When Sn2SbSe in R-3m is calculated with r²SCAN+rVV10, from the Fermi surface, the mean plasma frequency is 6.30 eV.